Calculated properties

LaBiO₂Se (space group P2₁/m, monoclinic) / MACE-MPA-0 (machine-learned potential) / shear modulus (VRH average) 20.81 GPa / E_Hill 56.83 GPa / Poisson's ratio (Hill) 0.366 / polycrystalline longitudinal elastic wave velocity vl 3.718 km s⁻¹ / S-wave velocity of the polycrystalline material 1.711 km s⁻¹ / θD^el 206.6 K
Ba₃ZrSn₂O₉ (space group P-3m1, trigonal) / DFT-PBEsol / shear modulus (VRH average) 95.63 GPa / E_Hill 238.3 GPa / elastic stiffness constant C11 281.6 GPa / elastic stiffness constant C12 91.60 GPa / elastic stiffness constant C13 95.53 GPa